DFT results

| Formula | Space group | Functional | ΔHf [eV per atom] |
|---|---|---|---|
| CdZnNCl | Pmm2 | r2SCAN meta-GGA | -0.40 |